Compound	System	Theory	Remark	Result
O2 on the (0001) surface of ruthenium precovered with 11.8 oxygen atoms per nm²	1.02 nm² surface supercell	optB88-vdW//rev-vdW-DF2	the same calculation in rev-vdW-DF2 missed its lab check on clean surfaces	binding energy to the surface (negative if bound) -1.07 eV
gaseous Au(PF3)	name: (trifluorophosphine)gold	ωB97M-V without VV10//ωB97X-D3(BJ)	-	μ_tot 1.49 D
clean Si0.25Ge0.75(001)-2×1	band of the antisymmetric Si-H stretch of SiH2 bonded to two Si (one mode per cell) at the reacting site after the step Si2H6(g) → Si2H5* + H* (at the two atoms of one dimer (bare Si and bare Si)), 2.5 nm² supercell	PBEsol	not checked against measurements; the product may have lower forms; rough, from few k-points	in-plane IR intensity per cell (x + y) 94 km/mol
SiO2 on Si3N4	Si atom (bonded to 3 N at 1.76 to 1.84 Å; 1.4 Å from the defect's centre; 1.3 Å into the amorphous Si3N4 from the interface) at an O vacancy (charge 0; 0.4 Å into the amorphous Si3N4 from the interface) in a stack	HSE06	one small model of the interface	IAO partial charge on Si in the ground state 1.08 e
gaseous RhF⁺	cation of: rhodium monofluoride	ωB97M-V//ωB97X-D3(BJ)	-	multiplicity of the most stable spin state 4
gas-phase Si2HCl5 fragmenting into SiHCl2SiCl2 and atomic chlorine	parent molecule: pentachlorodisilane	PBE0-D3(BJ)//ωB97X-D3(BJ)	not checked against measurements	bond strength (BDE, 0 K) 4.48 eV
Zr(N(CH3)2)Cp adsorbed on Si-terminated ZrSi2(021) (axes c < a < b)	-	rev-vdW-DF2	-	net Bader charge of the adsorbate 0.49 e; ΔΦ (after minus before adsorption) at one adsorbate per 0.92 nm² -1.08 eV; highest harmonic vibrational frequency of the adsorbate 3157 cm^-1
the gas-phase dissociative ionization e⁻ + CF2CFCF2 → CF2CFCF + F⁺ + 2 e⁻	parent molecule: pentafluoroallyl radical	r2SCAN-D4//ωB97X-D3(BJ)	not checked against measurements	thermochemical threshold Eth(0 K) 22.16 eV
fluorine-passivated α-Al2O3(0001) with 15.3 fluorine atoms per nm²	reaction Al* + 3 F* + SiCl4(g) → Al vacancy + AlF2Cl(g) + SiFCl3(g) at a top Al atom (originally bonded to 3 O and 3 F), surface unit cell of 1.37 nm²	r2SCAN+rVV10	this method missed its lab check on which materials etch	overall reaction energy, normalised to the number of atoms removed 4.53 eV
amorphous InGaZnO4 of low density (5.24 g/cm³)	O atom (bonded to 2 In, 1 Ga and 1 Zn; 2.58 Å from the defect) at interstitial H (charge -1; as H on metal; nearest metals In at 1.8 Å, In at 1.9 Å, Zn at 2.8 Å, Zn at 3.0 Å and Zn at 3.3 Å)	HSE06 on r2SCAN geometries	such values missed their lab check; a learned potential made the glass; usually not the lowest form at this charge; includes a lasting rearrangement of the glass	nuclear quadrupole coupling constant C_Q of ¹⁷O 1.43 MHz
the aqueous cleavage of the Ge-O bond of Ge(OH)3-OGe(OH)3 (a cluster model of GeO2) by NH3	3 further explicit waters, etchant at 1 mol/L, associative path	ωB97M-V/SMD//B3LYP-D4	this method missed its lab check	Gibbs free energy of the third intermediate (adduct) relative to the separated reactants at 25 °C 34.9 kJ/mol; ΔG‡ of TS4 (Ge–O bond scission) measured from the separated reactants at 25 °C 36.5 kJ/mol; G_rel of the product complex (25 °C, reference: infinitely separated reactants) 9.7 kJ/mol
Hf(OMe)4 adsorbed on Si(100)-(2×1), with one OH and one H on each dimer, and every OH on the same side of the row	molecular adsorption, coverage 0.85 nm⁻²	r2SCAN+rVV10	-	adsorption-induced deformation energy of the surface 0.33 eV; molecular deformation energy on adsorption 0.55 eV; interaction energy between the deformed adsorbate and the deformed surface -2.17 eV; adsorption energy contribution from nonlocal vdW correlation -0.43 eV
amorphous In-Zn-O with In:Zn = 1:3	O atom (neighbours Zn at 1.96 Å (which has 4 O), Zn at 2.01 Å (4 O), Zn at 2.12 Å (5 O), In at 2.21 Å (6 O); H at 2.19 Å; 2.19 Å from the defect) at interstitial H (charge 0; as H on metal; nearest metals Zn at 1.9 Å, Zn at 2.2 Å, Zn at 2.7 Å, Zn at 2.7 Å and Zn at 2.9 Å)	r²SCAN	a learned potential made the glass; this form is never the stable one in HSE06	¹⁷O Fermi contact term -61.0 MHz; smallest-magnitude principal value of the ¹⁷O hyperfine tensor -36.0 MHz; principal value of A(¹⁷O) with the second-largest magnitude -36.0 MHz; largest-magnitude principal component of the oxygen-17 hyperfine interaction -111 MHz
stack of SiO2 on Si(001) (model 3)	interface-2	r²SCAN	one small model of the interface; the same calculation in HSE06 missed its lab check	valence-band offset between Si and amorphous SiO2, positive when the Si VBM is higher 3.55 eV; conduction band offset, EC(a-SiO2) − EC(Si) 2.06 eV
amorphous In-Ga-Zn oxide (In:Ga:Zn = 2:1:1)	Ga atom (bonded to 4 O; 3.71 Å from the defect) at an O vacancy (charge 0; the missing O was bonded to 2 In and 1 Ga; nearest metals Ga at 1.6 Å, In at 1.9 Å, In at 2.6 Å, Zn at 2.7 Å and Zn at 2.9 Å)	r²SCAN	not checked against measurements; a learned potential made the glass; with the core hole its sign may differ	Ga 1s binding energy shift without final-state effects, relative to the Ga average in the defect-free film 0.38 eV; ΔEB(Ga 1s, initial state) with respect to the same site in the defect-free cell 0.15 eV
non-crystalline In–Ga–Zn oxide with [In]:[Ga]:[Zn] = 1:2:1	In atom (bonded to 5 O; to 6 O without the defect; 3.68 Å from the defect) at an O vacancy holding one H (charge -1; as H on metal; the missing O was bonded to 3 In and 1 Ga; nearest metals Ga at 2.3 Å, In at 2.3 Å, In at 2.4 Å, In at 2.5 Å and Zn at 3.1 Å)	LAK on r2SCAN geometries	such values missed their lab check, which had only other elements; a learned potential made the glass; it may ionize in a larger cell; metals trap two of the electrons, and in HSE06 such forms are almost never as stable as charge +1; includes a lasting rearrangement of the glass	¹¹⁵In C_Q -180 MHz